Computed values

Within hybrid DFT (HSE06), Y$_{3}$ScC$_{2}$Se$_{2}$(11$\bar{2}$0) in P3m1, trigonal (7.3 Å thick) is found to have an electron affinity of 2.32 eV. Within HISS, Cs2Ge3Te5 in C2/m is found to have a computed direct band gap of 0.524 eV. FeCo$_{2}$Pt$_{3}$Ni$_{2}$ in P4mm, tetragonal was studied in DFT (r2SCAN), where its volume equals 12.8 Å³ per atom. Within MS-B86bl, RuCoNi$_{2}$Al$_{4}$ in Pmm2, orthorhombic (remark: doubtful: the average over energy may be far from the value at the Fermi level itself, and can even change the other way) is found to have a DOS within ~0.4 eV of E$_{F}$ of 0.441 states/eV per atom. Within DFT-PBEsol, HfTi$_{2}$AlN(110) in Cmcm, orthorhombic (11.9 Å thick) is found to have a DOS within ~0.2 eV of E$_{F}$ of 0.831 states/eV per atom. Neutral Va$_\text{Sn}$ (4-fold site) in tin sesquiselenide in Cc, monoclinic (Se-rich case, periodic cell with 30 atoms) was studied in hybrid DFT (HSE06) (remark: doubtful: it includes the strain energy of another functional's geometry), where its E$_{f}$ equals 0.66 eV. Within DFT-PBEsol, a neutral Al vacancy in TiAlN2 in I-42d (32-atom cell, from the pure elements) is found to have an E$_{f}$ of 2.07 eV. Within DFT-PBEsol, neutral Va$_\text{W}$ (site 2 of 3) in W$_{3}$Si$_{5}$C$_{8}$ in Cm, monoclinic (periodic cell with 32 atoms) (remark: doubtful: the average over energy may be far from the value at the Fermi level itself, and can even change the other way) is found to have a DOS within ~0.4 eV of E$_{F}$ of 0.201 states/eV per atom. Within r2SCAN+rVV10, Pt$_{2}$NiSi$_{4}$(11$\bar{2}$0) in R$\bar{3}$m, rhombohedral (9.4 Å thick) is found to have a DOS within ~0.2 eV of E$_{F}$ of 0.399 states/eV per atom. Neutral O$_\text{i}$ in HfRh$_{2}$Cu in P4/mmm, tetragonal (32-atom cell, μ$_{i}$ = μ$_{i}$(pure element)) was studied in MACE-MPA-0 (machine-learned potential), where its E$_{f}$ equals -0.78 eV. Within hybrid DFT (HSE06), the (110) surface of Hf2RuZn in P4/mmm (13.6 Å film) is found to have a computed band gap E$_{g}$ of 0.00 eV. In$_\text{Sc}$ in wolframite-type scandium tantalate (on 1 of 8 sublattice sites) was studied in hybrid DFT (HSE06), where its lattice parameter a equals 4.806 Å, its b-axis length equals 5.700 Å, its c equals 5.116 Å, its average nearest-neighbor distance at the 6-coordinate dopant site equals 2.158 Å and its change in average atomic volume equals 0.506 %.